DFT (r2SCAN) gives a freestanding [111]-oriented nanowire, 0.63 nm in diameter, of AlNb3 in Pm-3n (16 atoms per unit cell, composition Al4Nb12) (remark: partly reconstructed from the ideal cut; magnetic here, unlike the bulk, perhaps spuriously; functionals differ widely on its moments; its moments gain little, and may vanish with more k-points) a largest atomic magnetic moment of 0.29 μB, a lowest atomic magnetic moment (negative if opposed to the largest) of -0.20 μB and a net sum of the atomic magnetic moments (per 16-atom cell) of 0.04 μB.